Calculated properties

Compound & Symmetry & Method & High-frequency dielectric constant ε_∞ \\
\hline
Tl2ZnSnS4 & I-42m & r2SCAN & 7.29 \\